Simulation summary

RPBE//r2SCAN+rVV10 run on (100)-(2×1) Si0.5Ge0.5 with a single H on each dimer atom, having adsorbed 3.3 HCl per nm², A = 1.23 nm² per surface cell (remark: a rebuilt layer, which a real surface needn't reach; one random arrangement of the alloy; r2SCAN+rVV10 missed its lab check on level shifts) finished: shift of the vacuum level from the unmodified surface (against the potential deep in the slab) = 0.42 eV
HSE06//r2SCAN+rVV10 run on AlN(0001) with 75% of the surface Al atoms terminated by NH2 and 25% by NH3, after adsorption of 8.0 HCl/nm², A = 1.00 nm² per surface cell (remark: the polar slab has an unscreened field) finished: shift of the vacuum level from the unmodified surface (against the potential deep in the slab) = 1.73 eV
HSE06//r2SCAN+rVV10 run on fluorinated bixbyite Y2O3(111), with 3.1 bridging F per nm², after adsorbing 3.1 HF per nm², 1.94 nm² cell (remark: a rebuilt layer, which a real surface needn't reach) finished: shift of the vacuum level from the unmodified surface (against the potential deep in the slab) = -1.13 eV
RPBE//r2SCAN+rVV10 run on reorganized amorphous Ta2O5 surface with OH termination after HCl adsorption to a coverage of 6.3 nm⁻², A = 1.27 nm² per surface cell (remark: a rebuilt layer, which a real surface needn't reach; one patch of a glass that a learned potential made; the starting surface has a lower form) finished: shift of the vacuum level from the unmodified surface (against the potential deep in the slab) = 1.40 eV
RPBE//r2SCAN+rVV10 run on Ge(111) surface with each top-layer Ge bonded to one Cl, after 0.8 O/nm² are adsorbed, A = 1.25 nm² per surface cell (remark: a rebuilt layer, which a real surface needn't reach; r2SCAN+rVV10 missed its lab check on level shifts) finished: shift of the vacuum level from the unmodified surface (against the potential deep in the slab) = 0.06 eV
rev-vdW-DF2//r2SCAN+rVV10 run on GaN(10-10) with all top-layer Ga capped by one F and all top-layer N by one H, plus 4.1 adsorbed HF per nm², A = 0.99 nm² per surface cell (remark: a rebuilt layer, which a real surface needn't reach) finished: shift of the vacuum level from the unmodified surface (against the potential deep in the slab) = 0.15 eV
r2SCAN+rVV10 run on initially bare a-HfO2 with 7.5 HCl adsorbed per nm², A = 1.20 nm² per surface cell (remark: a rebuilt layer, which a real surface needn't reach; one patch of a glass that a learned potential made) finished: shift of the vacuum level from the unmodified surface (against the potential deep in the slab) = 1.20 eV
RPBE//r2SCAN+rVV10 run on F-substituted monolayer MoS2 with 1.4 S atoms per nm² replaced, A = 1.40 nm² per surface cell finished: shift of the vacuum level from the unmodified surface (against the potential deep in the slab) = 0.04 eV
RPBE//r2SCAN+rVV10 run on hydroxyl-terminated monoclinic ZrO2(001) with 7.5 bridging OH/nm², loaded with 0.9 HCl/nm², A = 1.07 nm² per surface cell finished: shift of the vacuum level from the unmodified surface (against the potential deep in the slab) = 0.09 eV
RPBE//r2SCAN+rVV10 run on initially bare wurtzite ZnO(10-10), after replacing 3.0 O per nm² by 2 Br each, 1.34 nm² cell (remark: a rebuilt layer, which a real surface needn't reach) finished: shift of the vacuum level from the unmodified surface (against the potential deep in the slab) = 0.41 eV
HSE06//r2SCAN+rVV10 run on initially clean rutile SnO2(110) slab after H adsorption to 3.1 H per nm², A = 1.29 nm² per surface cell (remark: a rebuilt layer, which a real surface needn't reach; electrons probably enter the slab's conduction band, so it's sensitive to the cell and method; sensitive to the slab's thickness) finished: shift of the vacuum level from the unmodified surface (against the potential deep in the slab) = -1.74 eV
rev-vdW-DF2//r2SCAN+rVV10 run on InP(110) slab, initially bare, with Br surface coverage of 2.7 atoms per square nanometre, A = 1.47 nm² per surface cell (remark: a rebuilt layer, which a real surface needn't reach; r2SCAN+rVV10 missed its lab check on level shifts) finished: shift of the vacuum level from the unmodified surface (against the potential deep in the slab) = 0.85 eV
RPBE//r2SCAN+rVV10 run on initially bare 4H-SiC(11-20), after adsorbing 7.5 Br per nm², 1.07 nm² cell (remark: r2SCAN+rVV10 missed its lab check on level shifts) finished: shift of the vacuum level from the unmodified surface (against the potential deep in the slab) = 0.40 eV
HSE06//r2SCAN+rVV10 run on clean adatom/rest-atom reconstructed Si(111)-(2×2) after uptake of 2.0 HBr/nm², A = 1.53 nm² per surface cell (remark: a rebuilt layer, which a real surface needn't reach; r2SCAN+rVV10 missed its lab check on level shifts) finished: shift of the vacuum level from the unmodified surface (against the potential deep in the slab) = 0.31 eV
HSE06//r2SCAN+rVV10 run on a rearranged form of hydroxylated tetragonal SrTiO3(001), SrO-ended, with OH that bridge two Sr and lattice OH, after replacing 5.0 OH per nm² by F, 1.21 nm² cell finished: shift of the vacuum level from the unmodified surface (against the potential deep in the slab) = 1.37 eV
rev-vdW-DF2//r2SCAN+rVV10 run on hydroxylated α-Al2O3(1-102), with 4.1 terminal OH and 4.1 bridging OH per nm², after replacing 8.2 OH per nm² by Br, A = 1.22 nm² per surface cell (remark: a rebuilt layer, which a real surface needn't reach; the starting surface has a lower form) finished: shift of the vacuum level from the unmodified surface (against the potential deep in the slab) = 1.77 eV
RPBE//r2SCAN+rVV10 run on a rearranged form of amorphous Si3N4 with NH2 and NH, after adsorbing 5.2 HF per nm², 1.16 nm² cell (remark: a rebuilt layer, which a real surface needn't reach; one patch of a glass that a learned potential made; the starting surface has a lower form) finished: shift of the vacuum level from the unmodified surface (against the potential deep in the slab) = 0.41 eV
r2SCAN+rVV10 run on α-MoO3(010) (initially bare) at a coverage of 0.8 HCl/nm², A = 1.29 nm² per surface cell (remark: the slab may be too thin) finished: shift of the vacuum level from the unmodified surface (against the potential deep in the slab) = 0.02 eV
RPBE//r2SCAN+rVV10 run on fluorinated MgO(111) with 13.1 bridging F per nm² and 1.1 adsorbed HF per nm², A = 0.92 nm² per surface cell finished: shift of the vacuum level from the unmodified surface (against the potential deep in the slab) = 0.79 eV